Calculated properties

GaSb (gallium antimonide) (P4/mmm, no. 123) | DFT-PBE | bulk modulus B: 46 GPa; vs measured: GaSb (F-43m): bulk modulus = 56.5 GPa
Al3In2N5 (R-3m, no. 166) | MACE-MPA-0 (machine-learned potential) | bulk modulus B: 226 GPa